First-principles data

| Formula | Symmetry | Functional | Remark | Net moment [μB per atom] |
|---|---|---|---|---|
| SrThN2 | R-3m, no. 166 | DFT (r2SCAN) | - | 0.0 |
| Hf4Mo2GaC5 | P6_3/mmc, no. 194 | DFT (r2SCAN) | - | 0.0 |
| ScTaB3 | Cmcm, no. 63 | DFT (r2SCAN) | - | 0.0 |
| Nd2PtAl3 | R-3m | DFT (r2SCAN) | 4f moments left out | 0.0 |
| LiZr3O | Pm-3m, no. 221 | DFT (r2SCAN) | - | 0.0 |
| PbGe15O32 | Cmmm | DFT (r2SCAN) | - | 0.0 |
| KPaN2 | R-3m, no. 166 | DFT (r2SCAN) | - | 0.0 |
| Ti7BeB8C2 | P-3m1, no. 164 | DFT (r2SCAN) | - | 0.0 |
| ZnGa2GeP4 | P-42m, no. 111 | DFT (r2SCAN) | - | 0.0 |
| Ti2WCo | P4/mmm | DFT (r2SCAN) | the magnetic order is undecided | 0.0 |
| Zr3In5Te2 | I4/mmm, no. 139 | DFT (r2SCAN) | - | 0.0 |
| CaCdHf2O6 | Pmc2_1, no. 26 | DFT (r2SCAN) | - | 0.0 |
| Ba3SrO4 | Pm-3m, no. 221 | DFT (r2SCAN) | - | 0.0 |
| Ti3Si | Pnma, no. 62 | DFT (r2SCAN) | - | 0.0 |
| TiMoB4 | P6/mmm | DFT (r2SCAN) | - | 0.0 |
| Ta8ZnAl | P4/mmm, no. 123 | DFT (r2SCAN) | - | 0.0 |